Simulation summary

With r²SCAN+rVV10, we obtain for Fe2NiGa inverse Heusler alloy an E_form of -0.19 eV per atom.
With DFT (r2SCAN), we obtain for cubic CaYCuAg intermetallic (F-43m) an E_form of -0.19 eV per atom.
Calculations on monoclinic SnGe3O4 (Pm) with rVV10 yield an E_form of -1.30 eV per atom.
Calculations on tetragonal iron cobalt tin silicide Fe8Co2SnSi (I4/mmm) with DFT (r2SCAN) yield an E_form of 0.03 eV per atom.